DFT results

Mg4Pt2GaSn [#187] / MACE-MPA-0 (machine-learned potential) / volume 19.0 Å³ per atom